DFT results

the reaction SiH3Cl* → SiH3* + Cl* on Si-terminated IrSi(011) (axes b < a < c) precovered with 7.6 Si per nm², 1.57 nm² cell | optB88-vdW//rev-vdW-DF2 (remark: the same calculation in rev-vdW-DF2 missed its lab check on clean surfaces' barriers; the surface itself rearranges) | Ea of the reverse step, with the products adsorbed apart as the reference: 1.51 eV
the reaction HCOOH* → COOH* + H* on Mo(110) precovered with 2.9 (CH3)3CN per nm², 1.75 nm² cell | RPBE//rev-vdW-DF2 | Ea of the reverse step, with the products adsorbed apart as the reference: 0.72 eV
Si2H6(ad) → 2 SiH3(ad) on Si-terminated Mo3Si(110), precovered with 7.4 Br per nm², A = 1.35 nm² | r2SCAN+rVV10//rev-vdW-DF2 (remark: the same calculation in rev-vdW-DF2 missed its lab check on clean surfaces' barriers; the layer rearranges into a higher form than its reference, and a lower one may exist; an adsorbed state may be short-lived; the saddle has no imaginary mode on a rigid slab; the saddle is mainly another motion than the bond's breaking) | Ea of the reverse step, with the products adsorbed apart as the reference: 2.67 eV
the reaction HCOOH* → CHOH* + O* on Ru(0001) precovered with 1.3 cod per nm², 1.59 nm² cell, cod: 1,5-cyclooctadiene | r2SCAN+rVV10//rev-vdW-DF2 (remark: the same calculation in rev-vdW-DF2 missed its lab check on clean surfaces' barriers; an adsorbed state may be short-lived) | Ea of the reverse step, with the products adsorbed apart as the reference: 1.24 eV
HCHO* → CH2* + O* on Ir(111) precovered with 7.8 CO/nm², A = 1.03 nm² | RPBE//rev-vdW-DF2 (remark: the layer rearranges into a higher form than its reference, and a lower one may exist) | Ea of the reverse step, with the products adsorbed apart as the reference: 0.91 eV | saddle-point energy with respect to the gaseous reactant: 1.61 eV | change in transition-state energy from the clean surface, with both energies relative to the gas: 0.89 eV
SiH3CH3* → CH3* + SiH3* on Br-precovered, Si-terminated NbSi2(10-12) (6.5 Br/nm²), A = 1.53 nm² | rev-vdW-DF2 (remark: this method missed its lab check on clean surfaces' barriers; the surface itself rearranges; the layer rearranges into a higher form than its reference, and a lower one may exist) | Ea of the reverse step, with the products adsorbed apart as the reference: 1.56 eV | saddle-point energy with respect to the gaseous reactant: 1.45 eV
the reaction SiH2Cl2* → SiH2Cl* + Cl* on Si-terminated TaSi2(10-12) precovered with 6.5 I per nm², 1.53 nm² cell | RPBE//rev-vdW-DF2 (remark: the surface itself rearranges; an adsorbed state may be short-lived; the layer rearranges into a higher form than its reference, and a lower one may exist; the search may have missed a lower arrangement of the layer) | Ea of the reverse step, with the products adsorbed apart as the reference: 0.43 eV
dissociation of adsorbed H2 into 2 H adatoms on Rh(211) with CH2CHCH2 preadsorbed at 2.8 nm⁻², A = 1.07 nm² | RPBE//rev-vdW-DF2 (remark: the barrier may be too high, as the path starts above the reactants' lowest state) | Ea of the reverse step, with the products adsorbed apart as the reference: 0.98 eV | saddle-point energy with respect to the gaseous reactant: 0.46 eV | change in transition-state energy from the clean surface, with both energies relative to the gas: 0.82 eV
transfer of one iodine atom from SiH2I2* to the surface, leaving SiH2I*, on CoSi(100) (Co/Si-terminated, 3.4 preadsorbed CH2CHCH2/nm²), A = 1.17 nm² | r2SCAN+rVV10//rev-vdW-DF2 (remark: the same calculation in rev-vdW-DF2 missed its lab check on clean surfaces' barriers; the layer rearranges into a higher form than its reference, and a lower one may exist; the barrier may be too high, as the path starts above the reactants' lowest state; the slab's lower magnetic state isn't used) | Ea of the reverse step, with the products adsorbed apart as the reference: 1.74 eV
reaction Si3H8* → SiH3SiH2* + SiH3* on Ni-terminated δ-Ni2Si(100) (axes b < a < c) precovered with 5.7 CO per nm², A = 1.05 nm² | rev-vdW-DF2 (remark: this method missed its lab check on clean surfaces' barriers; the layer rearranges into a higher form than its reference, and a lower one may exist; the barrier may be too high, as the path starts above the reactants' lowest state) | Ea of the reverse step, with the products adsorbed apart as the reference: 2.23 eV
the reaction Ni(dmap)2* → Ni(dmap)* + dmap* on Ni/Si-terminated NiSi(111) precovered with 13.0 Si per nm², 1.54 nm² cell, dmap: 1-dimethylamino-2-propoxide | optB88-vdW//rev-vdW-DF2 (remark: the same calculation in rev-vdW-DF2 missed its lab check on clean surfaces' barriers; the surface itself rearranges; the search may have missed a lower arrangement of the layer) | Ea of the reverse step, with the products adsorbed apart as the reference: 3.51 eV
elementary step SiH2Cl2* → SiHCl2* + H* on the Si-precovered (15.8 per nm²) Si-terminated PtSi(011) surface, axes b < a < c, A = 1.58 nm² | RPBE//rev-vdW-DF2 (remark: the surface itself rearranges; the layer rearranges into a higher form than its reference, and a lower one may exist; the layer rearranges into a lower form than its reference; an adsorbed state may be short-lived; the search may have missed a lower arrangement of the layer) | Ea of the reverse step, with the products adsorbed apart as the reference: 1.74 eV